Computed values

1. NH2-terminated α-cristobalite SiO2(101) (4.9 NH2/nm²), surface Si atom (bonded to 3 O, and to O of the adsorbate; 1.6 Å below the adsorbate-free surface's top heavy atom) beside reacted CO (turned into CH2NO (with NH2 from the slab, on Si)), coverage 0.61 per nm²: PBEsol ΔSCF on r²SCAN+rVV10 geometries (remark: its lab check passed, but had no case like this; one of several forms of this termination; the surface is metastable, as it has a lower form; other products may be lower) EB(Si 2p3/2) (adsorbate-free surface E_vac = 0, calibrated to one experimental line) 107.09 eV, ΔBE(Si 2p3/2) vs. the substrate peak 0.29 eV
2. bare monoclinic HfO2(001), Si atom (bonded to 2 N and 2 C) of intact adsorbed SiMe2(NMe2)2, coverage 0.95 per nm²: HSE06 ΔSCF on r²SCAN+rVV10 geometries (remark: its lab check passed, but had no case like this; the surface is metastable, as it has a lower form; a bond of the surface opens) EB(Si 2p3/2) (adsorbate-free surface E_vac = 0, calibrated to one experimental line) 106.83 eV
3. clean 4H-SiC(11-20) surface, surface Si atom (bonded to 3 C, and to O of the adsorbate; level with the adsorbate-free surface's top heavy atom; one of 2 alike) beside reacted acetic acid (split into C2H3O2 (on C and Si) and H (on C)), coverage 0.93 per nm²: PBEsol ΔSCF on r²SCAN+rVV10 geometries (remark: other products may be lower) EB(Si 2p3/2) (adsorbate-free surface E_vac = 0, calibrated to one experimental line) 105.56 eV, ΔBE(Si 2p3/2) vs. the substrate peak -0.01 eV
4. clean β-Si3N4(0001) slab, surface Si atom (bonded to 3 N, and to C of the adsorbate; 0.2 Å below the adsorbate-free surface's top heavy atom; one of 3 alike) beside reacted SiMe4 (split into C4H9Si (on Si) and 3 × H (on N)), coverage 0.67 per nm²: r²SCAN ΔSCF on r²SCAN+rVV10 geometries (remark: its lab check passed, but had no case like this; the surface is metastable, as it has a lower form; other products may be lower) EB(Si 2p3/2) (adsorbate-free surface E_vac = 0, calibrated to one experimental line) 107.06 eV, ΔBE(Si 2p3/2) vs. the substrate peak 0.25 eV, initial-state term of ΔEB(Si 2p3/2) relative to the substrate line 0.18 eV, final-state (screening) contribution to the Si 2p3/2 binding energy shift from the substrate line 0.07 eV
5. p(2×2) asymmetric-dimer phase of clean Si0.5Ge0.5(100), surface Si atom (bonded to 3 Ge, and to O of the adsorbate; 1.6 Å below the adsorbate-free surface's top heavy atom) beside reacted N2O (split into N2 (with no bond to the surface) and O (on Si)), coverage 0.82 per nm²: HSE06 ΔSCF on r²SCAN+rVV10 geometries (remark: one random arrangement of the alloy; other products may be lower) EB(Si 2p3/2) (adsorbate-free surface E_vac = 0, calibrated to one experimental line) 104.95 eV, ΔBE(Si 2p3/2) vs. the substrate peak 0.73 eV
6. hydroxylated m-ZrO2(001) slab with 7.5 bridge-bonded OH per nm² of surface, Si atom (in C3H9Si; bonded to 3 C, and to O of the surface) of the adsorbed product of the step O-H* + SiMe3(NMe2) → O-SiMe3* + HNMe2, coverage 0.93 per nm²: r²SCAN ΔSCF on r²SCAN+rVV10 geometries (remark: its lab check passed, but had no case like this; the product may have lower forms) EB(Si 2p3/2) (adsorbate-free surface E_vac = 0, calibrated to one experimental line) 105.50 eV
7. clean C54 TiSi2(001) surface, surface Si atom (bonded to 3 Ti, and to O of the adsorbate; 0.1 Å above the adsorbate-free surface's top heavy atom) beside reacted MoOCl4 (split into Cl2Mo (on Si and Ti), O (on Si and Ti) and 2 × Cl (on Ti)), coverage 0.64 per nm²: PBEsol ΔSCF on r²SCAN+rVV10 geometries (remark: its lab check passed, but had no case like this; the thin slab distorts; the surface is metastable, as it has a lower form; other products may be lower) Si 2p3/2 BE (vs. EF, one-point calibration to experiment) 100.01 eV, ΔBE(Si 2p3/2) vs. the substrate peak 0.85 eV
8. GaN(0001), with OH on three in four of the top Ga atoms and H2O on the rest, Si atom (in SiH3; bonded to 3 H, and to O of the surface) of the adsorbed product of the step O-H* + SiH3(NiPr2) → O-SiH3* + HNiPr2, coverage 0.95 per nm²: HSE06 ΔSCF on r²SCAN+rVV10 geometries (remark: its lab check passed, but had no case like this; the slab has an unscreened polarization field; the surface is metastable, as it has a lower form; the slab's own field lowers the top's lines by roughly 0.2 eV against the substrate's; the product may have lower forms) EB(Si 2p3/2) (adsorbate-free surface E_vac = 0, calibrated to one experimental line) 105.88 eV
9. Si(100)-(2×1) with the dangling bond of every dimer atom saturated by one F, surface Si atom (bonded to H and 3 Si; 1.5 Å below the adsorbate-free surface's top heavy atom) beside reacted trisilylamine (split into FH8NSi3 (with F from the slab, with no bond to the surface) and H (on Si)), coverage 0.85 per nm²: HSE06 ΔSCF on r²SCAN+rVV10 geometries (remark: its lab check passed, but had no case like this; other products may be lower) EB(Si 2p3/2) (adsorbate-free surface E_vac = 0, calibrated to one experimental line) 105.78 eV, ΔBE(Si 2p3/2) vs. the substrate peak 0.06 eV
10. bare CoSi2(111) slab whose topmost trilayer is Si–Co–Si, surface Si atom (bonded to 3 Co and Si, and to Ni of the adsorbate; 0.1 Å above the adsorbate-free surface's top heavy atom) beside intact adsorbed NiCp2, coverage 0.91 per nm²: r²SCAN ΔSCF on r²SCAN+rVV10 geometries (remark: its lab check passed, but had no case like this; partly dissociated, with a bond stretched by over 18%) Si 2p3/2 BE (vs. EF, one-point calibration to experiment) 98.86 eV, ΔBE(Si 2p3/2) vs. the substrate peak -0.53 eV, initial-state term of ΔEB(Si 2p3/2) relative to the substrate line -0.38 eV, final-state (screening) contribution to the Si 2p3/2 binding energy shift from the substrate line -0.15 eV
11. pristine Mo(110), Si atom (in C8H20N2Si; bonded to H and 2 N, and to 2 Mo of the surface) of reacted SiH2(NEt2)2 (split into C8H21N2Si (on Mo) and H (on Mo)), coverage 0.65 per nm²: PBEsol ΔSCF on r²SCAN+rVV10 geometries (remark: its lab check passed, but had no case like this; other products may be lower) Si 2p3/2 BE (vs. EF, one-point calibration to experiment) 100.56 eV
12. hydroxyl-covered anatase TiO2(001) with a terminal OH density of 4.7 × 10¹⁴ cm⁻², Si atom (in Cl5Si2; bonded to 3 Cl and Si) of the adsorbed product of the step O-H* + Si2Cl6 → O-Si(SiCl3)Cl2* + HCl (SiCl3 = trichlorosilyl), coverage 0.78 per nm²: PBEsol ΔSCF on r²SCAN+rVV10 geometries (remark: its lab check passed, but had no case like this; the real surface's full reconstruction is left out; the product may have lower forms) EB(Si 2p3/2) (adsorbate-free surface E_vac = 0, calibrated to one experimental line) 107.91 eV
13. hydroxylated cubic bixbyite In2O3(111) (3.4 bridging OH/nm²), Si atom (in C4H12NSi; bonded to 2 H and N, and to O of the surface) of the adsorbed product of the step O-H* + SiH2(NEt2)2 → O-SiH2(NEt2)* + HNEt2, coverage 0.56 per nm²: HSE06 ΔSCF on r²SCAN+rVV10 geometries (remark: its lab check passed, but had no case like this; the product may have lower forms) EB(Si 2p3/2) (adsorbate-free surface E_vac = 0, calibrated to one experimental line) 105.27 eV
14. hydroxylated α-Al2O3(0001) (5.1 terminal OH/nm², 5.1 bridging OH/nm²), Si atom (in C3H9Si; bonded to 3 C, and to O of the surface) of reacted SiMe3Cl (split into C3H9Si (on O) and Cl (on Al)), coverage 0.73 per nm²: r²SCAN ΔSCF on r²SCAN+rVV10 geometries (remark: its lab check passed, but had no case like this; other products may be lower) EB(Si 2p3/2) (adsorbate-free surface E_vac = 0, calibrated to one experimental line) 107.42 eV
15. hydroxylated wurtzite ZnO(0001) (5.6 bridging OH/nm²), Si atom (in H8NSi3; bonded to 4 H and N) of reacted trisilylamine (split into H8NSi3 (on O and Zn) and H (on Zn)), coverage 0.92 per nm²: HSE06 ΔSCF on r²SCAN+rVV10 geometries (remark: its lab check passed, but had no case like this; the slab has an unscreened polarization field; the slab's own field lowers the top's lines by roughly 0.2 eV against the substrate's; other products may be lower) EB(Si 2p3/2) (adsorbate-free surface E_vac = 0, calibrated to one experimental line) 104.11 eV
16. clean TiN(100), Si atom (bonded to 4 Br, and to N of the surface) of intact adsorbed SiBr4, coverage 0.86 per nm²: r²SCAN ΔSCF on r²SCAN+rVV10 geometries (remark: its lab check passed, but had no case like this; partly dissociated, with a bond stretched by over 18%; at best metastable, as a reacted form is lower) Si 2p3/2 BE (vs. EF, one-point calibration to experiment) 100.83 eV